When Sc2InAl3N6 [P-3m1, #164] (+1.6% biaxial strain parallel to (0001)) is calculated with SCAN0, the volume is 10.1 Å³ per atom.